DFT results

Formula & Space group & Case & Functional & Result \\
\hline
orthorhombic BiAsSe & Pnma, no. 62 & (1 1 0)-oriented surface, 7.0 Å thin film & r2SCAN+D3(BJ)-ATM+SOC & calculated min. direct gap 0.344 eV \\
tetragonal CaAg4P2 & P4_2/mnm, no. 136 & - & r2SCAN & mean atomic volume 19 Å^3/atom \\
hexagonal Hf5ZrO6 & P-6, no. 174 & - & MACE-MPA-0 (machine-learned potential) & bulk modulus 168 GPa \\
Cd5ZnSeTe5 & Cm & neutral Cu interstitial, 36-atom cell & r2SCAN & greatest distance moved by any host atom 0.153 Å \\
trigonal Na2CdSTe & P3m1, no. 156 & - & r2SCAN & lattice parameter a 4.594 Å; c-axis lattice parameter 7.214 Å \\
orthorhombic BaCdO2 & Pnma, no. 62 & (0 0 1)-oriented surface, 11.9 Å thin film & r2SCAN & ionisation energy 5.3 eV \\
tetragonal BaNiAuP & P4/nmm, no. 129 & (1 0 0)-oriented surface, 7.7 Å thin film & HSE06 & work function 3.4 eV \\
monoclinic Ag2Zn8Ga & C2/m, no. 12 & - & r2SCAN+rVV10 & N(E) within ~0.4 eV of EF 0.265 states/eV per atom \\